DFT results

[PET-OMAD-S (machine-learned potential)] zincblende MgSe, under 1 GPa pressure: volume = 25.6 Å³ per atom
[DFT-PBEsol] Fe3Pt3Sb2As in P-6: volume = 17.0 Å³ per atom
[DFT (r2SCAN)] inverse Heusler Ti2CoGa (remark: doubtful): density of states within about 0.2 eV of the Fermi level = 0.633 states/eV per atom, mean Fermi velocity = 1.785 10⁵ m/s, spin polarisation near the Fermi level = 96.52 %, largest spin moment on one atom = 1.359 μB
[optB88-vdW] RbLi2AsBr6 in R-3: volume = 30.9 Å³ per atom
[hybrid DFT (HSE06)] ZrSi2C3 in Imm2: mean electron mass = 0.34 electron masses
[hybrid DFT (HSE06)] Ti4AuAg in P4/mmm (remark: without LO-TO splitting): top optical phonon = 314 cm⁻¹
[DFT (r2SCAN)] SnGeO4 in I-4m2, (001) in-plane biaxial strain of -2.4%: lattice constant a = 3.771 Å, lattice constant c = 9.965 Å, density = 5.984 g/cm³, mean distance to the nearest neighbour = 1.913 Å, shortest distance from Ge to its first shell of neighbours = 1.886 Å, longest distance from Ge to its first shell of neighbours = 1.920 Å
[DFT-PBEsol] Be2Cd2SeS3 in Pm (remark: without LO-TO splitting): top optical phonon = 568 cm⁻¹